Computed values

Task: estimate the DFT (PBEsol) result for ordered Hf0.75Zr0.25N (space group Cmmm).
Answer: formation energy per atom -1.89 eV per atom

Task: estimate the PBE+D3 result for In2SeS (space group R3m).
Answer: formation energy per atom -0.56 eV per atom

Q: What does r2SCAN meta-GGA give for Sr2SnNbO6 (space group P4/mmm)?
A: The formation energy per atom is -2.74 eV per atom.

Q: What does r2SCAN meta-GGA give for ordered MoS0.5Se1.5 (space group P3m1) (remark: doubtful: it includes the strain energy of another functional's geometry)?
A: The formation energy per atom is -0.78 eV per atom.